When Ni8Y3Ge8 in P4/mmm is calculated with DFT-r2SCAN, the G is 52 GPa and the E is 138 GPa.

When alpha-molybdenum digermanide is calculated with DFT-r2SCAN, the G is 125 GPa and the E is 301 GPa.

We ran r2SCAN+rVV10 on GaZnGeAs3 in C2221 and found that its G is 45 GPa and its E is 113 GPa.

When SbTe2 in C2/m is calculated with r2SCAN+D4, the G is 11 GPa and the E is 28 GPa.

We ran DFT-r2SCAN on Pd2Zr3Hf in Fmm2 and found that its G is 29 GPa and its E is 81 GPa.

When K2NiF4-type calcium orthosilicate is calculated with DFT-r2SCAN, the G is 112 GPa and the E is 276 GPa. Experiment gives Ca2SiO4 (phase not stated) a Young's modulus of 140 GPa.

When ZrSr4Ge3O12 in Im-3m is calculated with DFT-r2SCAN, the G is 124 GPa and the E is 304 GPa.

We ran r2SCAN+rVV10 on TaNbSi4 in F222 and found that its G is 131 GPa and its E is 316 GPa.